Computed values

| Compound | Space group | Case | Theory | Remark | Result |
|---|---|---|---|---|---|
| HfS8Zr3 | #123 | - | MACE-MPA-0 (machine-learned potential) | without LO-TO splitting | highest-frequency Γ mode without LO–TO splitting 291 1/cm |
| Al2InP3 | #156 | pressurized to 8 GPa | SevenNet-l3i5 (machine-learned potential) | - | atomic volume 21 Å³ per atom |